crystal, symmetry, system, functional, remark, result
FeCo2Pt (100), I-4m2, 7.2 Å film, HISS, -, calculated energy gap 0.0 eV
Ca2PdCu4Ge3, P-4m2, "neutral interstitial Ge (Ge(i)), 30-atom cell, from the pure elements", mBEEF, doubtful: it includes the strain energy of another functional's geometry, E_form 1.4 eV
Cu2TlInS4, I-4, -, r²SCAN50, -, calculated E_LUMO − E_HOMO 3.064 eV
Pt3AgCu8, -, "(001) thin film, about 13 Å thick ({111} on the underlying cubic axes)", PBEsol, -, workfunction 5.0 eV
Co3Si2, P-6m2, -, r2SCAN, -, electronic density of states near the Fermi level (within about 0.4 eV) 0.743 states/eV per atom; degree of spin polarisation around E_F -37.39 %; highest spin magnetic moment among all atomic sites 1.093 μ_B
RbBaHgBi, F-43m, -, revM06, -, calculated width of the largest electronic gap close to E_F 2.137 eV; calculated E_LUMO − E_HOMO 2.137 eV
CaF2, Fm-3m, "Ru substituting for Ca, 1 in 8", LDA, -, total spin moment per cell 4 μ_B; highest spin magnetic moment among all atomic sites 3.392 μ_B
IrWO5, Amm2, "Cl incorporated on the O sublattice (Cl(O)) (next to 2 Ir and 1 W), 1 in 20", vdW-DF2, doubtful: it includes the strain energy of another functional's geometry, substitutional energy 2.0 eV
TaMoSi (100), Pnma, 6.8 Å film, PBEsol, -, workfunction 3.8 eV
La5Ag2Sb, I4/mcm, "neutral La vacancy (12-fold site), 32-atom cell, from the pure elements", PET-OMat-S (machine-learned potential), -, E_form 1.1 eV
WMo2S5Te, Cm, "nanosheet, 1 layer", HSE12s, -, calculated energy gap 1.9 eV
BaAu3Si, I4mm, "(100) surface, 7.0 Å film", r2SCAN, -, electronic density of states near the Fermi level (within about 0.2 eV) 0.418 states/eV per atom
Fe2Hf3Si4, C2/m, "neutral Fe vacancy (V(Fe)), 36-atom cell, from the pure elements", HSE06, doubtful: it includes the strain energy of another functional's geometry, E_form 0.2 eV
SrY2F8 (001), C2, 15.4 Å film, HSE06, -, mean nearest-neighbour distance 2.230 Å; z_max − z_min of the slab's atomic positions 15.16 Å; minimum nearest-neighbour distance 2.098 Å
Ag3AuSe2, R32, -, LDA, -, electronic density of states near the Fermi level (within about 0.2 eV) 0.067 states/eV per atom
MgCuP (110), F-43m, 6.1 Å film, optB88-vdW, doubtful: it includes the strain energy of another functional's geometry, surface formation energy 1.0 J m-2
Mg4Ga2N (110), I41/amd, 4.5 Å film, PBEsol, -, calculated energy gap 0.0 eV
alpha-Sn, -, "substitutional Co impurity (Co(Sn)), 1 in 32", r²SCAN+rVV10, -, substitutional energy 1.9 eV
SrPtCu4, P-6m2, -, LDA, -, electronic density of states near the Fermi level (within about 0.4 eV) 0.283 states/eV per atom
Fe3AuO, Cmcm, "B substituting for O, 1 in 6", PBEsol, -, substitutional energy 1.5 eV
ZrSeHI, R3m, -, HSE12s, -, calculated minimum vertical band gap 2.649 eV
ordered Si0.5Ge0.125Sn0.375, R3, "neutral Sn on the Ge site (Sn(Ge)), 32-atom cell", mBEEF, -, electronic density of states near the Fermi level (within about 0.4 eV) 0.228 states/eV per atom
RhCoCuAl3 (010), Amm2, 8.3 Å film, r2SCAN, -, surface formation energy 1.6 J m-2
BaSrZnAl, R3m, "K incorporated on the Sr sublattice (K(Sr)), 1 in 7", HISS, -, electronic density of states near the Fermi level (within about 0.4 eV) 0.749 states/eV per atom